Computed values

Ba4CuRe2O12 (C2/m); r2SCAN+U; asymptotic Curie temperature 2.0 K
SrBON (P21/c); r2SCAN shifted to the HSE06 gap; long-wavelength limit of the optical refractive index n_∞ 1.86; high-frequency dielectric constant 3.47; n at 589 nm 1.89; Δn(λ → ∞) 0.096; birefringence at 589 nm 0.104; Abbe's number 40
Cs2TbDyS4 (P-3m1); r2SCAN+rVV10; cell volume per atom 29 Å3/atom
Nb2MoMn (Fm-3m); r2SCAN meta-GGA; Nb 4d partial density of states at the Fermi level per eV per Nb atom 0.23; Mo 4d partial density of states at the Fermi level per eV per Mo atom 0.27; Mn 3d partial density of states at the Fermi level per eV per Mn atom 0.47